Crystal & Symmetry & System & Functional & Remark & Result \\
\hline
CsLiMgCl$_4$ & P6$_3$ & - & r²SCAN & - & density 2.23 g/cm³; energy above competing phases 59 meV/atom; cohesive energy 3.47 eV/atom \\
Au$_2$HfS$_3$ & C2/m & - & r2SCAN+rVV10 & - & formation energy -0.8 eV per atom \\
Cr$_2$Zn & I4/mmm & - & r²SCAN & - & formation energy 0.0 eV per atom \\
Mo$_2$CoAs$_3$ & P6$_3$/mmc & compare: mixture & BEEF-vdW & - & formation energy in BEEF-vdW -0.176 eV per atom; spread of the formation energy over BEEF-vdW's ensemble 0.134 eV per atom; spread of the energy above the mixture of its competing phases 49 meV per atom; share of the ensemble in which it lies below the mixture of its competing phases 20 % \\
WSbO$_5$ & P$\bar{1}$ & - & r2SCAN+rVV10 & - & density 7.97 g/cm³; energy above competing phases 161 meV/atom; cohesive energy 5.48 eV/atom \\
OsTe2 & Pa-3 & - & PBEsol, quasi-harmonic to first order & - & mean linear thermal expansion at 300 K by PBEsol 6.3 10⁻⁶/K; mean linear thermal expansion from 300 to 1000 K by PBEsol 6.6 10⁻⁶/K; mean Grüneisen parameter at 300 K by PBEsol 1.52; thermal pressure coefficient at 300 K by PBEsol 2.75 MPa/K \\
MnZrGeN$_3$ & P$\bar{1}$ & - & r²SCAN & - & volume 12 Å³ per atom \\
V$_{14}$Mn$_{11}$C$_{10}$ & I4/m & double counting: fixed, bands: pbesol, kelvin: 600 & PBEsol+DMFT at 600 K with a fixed double counting, paramagnetic & - & paramagnet's gap by DMFT 0.0 eV; paramagnet's largest lasting local moment along one axis by DMFT 2.60 μB; largest instantaneous local moment along one axis by DMFT 3.07 μB \\
Ta$_3$WMoB$_5$O$_{20}$ & I4$_1$md & - & HSE & - & calculated band gap 1.8 eV \\
LuGaO & Pc & - & r²SCAN & - & density 9.06 g/cm³; energy above competing phases 73 meV/atom; cohesive energy 5.63 eV/atom; states at Fermi level 0.13 per eV per atom \\
CuCd$_4$O$_5$ & P$\bar{1}$ & - & r2SCAN+U & - & calculated band gap 0.3 eV \\
Ni$_2$Cr$_2$Se$_5$ & P3 & - & r2SCAN+rVV10 & the magnetic order is undecided & largest atomic moment 3.05 μB; magnetisation 0.36 T; size of the spin polarisation at Fermi level 55 %; lead of parallel spins over the best other order -37 meV per magnetic atom \\
AgInI2 & I4/mcm & (211) surface & r²SCAN & - & ionization potential 5.6 eV \\
CaRuO$_3$(O$_2$) & C2/m & - & r²SCAN & - & density 4.07 g/cm³; energy above competing phases 112 meV/atom; cohesive energy 4.68 eV/atom \\
SrMnGa$_2$O$_6$ & C2/c & - & r2SCAN+U & - & density 5.18 g/cm³; energy above competing phases 66 meV/atom \\
Cu$_5$Se$_3$ & P$\bar{3}$m1 & - & r2SCAN+rVV10 & - & volume 17 Å³ per atom \\